Computed values

r2SCAN meta-GGA gives NbNi₂V [P4/mmm] a wavelength (dip in reflectance) of 410 nm and a reflectance (dip in reflectance) of 51 %. r2SCAN meta-GGA gives AgAl₂Pr [R3̄m] a wavelength (dip in reflectance) of 740 nm and a reflectance (dip in reflectance) of 51 %. r2SCAN meta-GGA predicts that B₂LuRu₃ [P6/mmm] has a wavelength (dip in reflectance) of 530 nm and a reflectance (dip in reflectance) of 43 %. r2SCAN meta-GGA predicts that C40 Si₂Ti has a wavelength (dip in reflectance) of 460 nm and a reflectance (dip in reflectance) of 42 %. r2SCAN meta-GGA gives BaGe₆Pd₁₂ [R3̄m] a wavelength (dip in reflectance) of 700 nm and a reflectance (dip in reflectance) of 49 %. r2SCAN+rVV10 predicts that Nb2CTeSe [P3m1] has a wavelength (dip in reflectance) of 530 nm and a reflectance (dip in reflectance) of 39 %. r2SCAN meta-GGA predicts that GeIrNd [Pnma] has a wavelength (dip in reflectance) of 540 nm and a reflectance (dip in reflectance) of 43 %. r2SCAN meta-GGA gives GaNiSrZn [R3m] a wavelength (dip in reflectance) of 520 nm and a reflectance (dip in reflectance) of 47 %. r2SCAN meta-GGA predicts that HfMoTiZn [P4mm] has a wavelength (dip in reflectance) of 600 nm and a reflectance (dip in reflectance) of 46 %. r2SCAN meta-GGA gives NbCoRuIn [F-43m] a wavelength (dip in reflectance) of 670 nm and a reflectance (dip in reflectance) of 49 %. r2SCAN meta-GGA predicts that Ag₃La₄Pt [P4/mmm] has a wavelength (dip in reflectance) of 610 nm and a reflectance (dip in reflectance) of 45 %. r2SCAN meta-GGA predicts that MgCu2Zn3 [P63/mmc] has a wavelength (dip in reflectance) of 560 nm and a reflectance (dip in reflectance) of 68 %. r2SCAN meta-GGA predicts that Ba₃CaNi [Pm3̄m] has a wavelength (dip in reflectance) of 470 nm and a reflectance (dip in reflectance) of 52 %. r2SCAN meta-GGA predicts that CuHf₅Ru₄ [P4/mmm] has a wavelength (dip in reflectance) of 420 nm and a reflectance (dip in reflectance) of 42 %. r2SCAN meta-GGA predicts that GeLaSi [Imma] has a wavelength (dip in reflectance) of 460 nm and a reflectance (dip in reflectance) of 46 %. r2SCAN meta-GGA gives CuO₆RhSr₂ [I4/m] a wavelength (dip in reflectance) of 470 nm and a reflectance (dip in reflectance) of 13 %.